MnFe₆Ge₆ (Immm, #71)
functional: DFT-r2SCAN
magnetic moment per atom: 1.31 μ_B/atom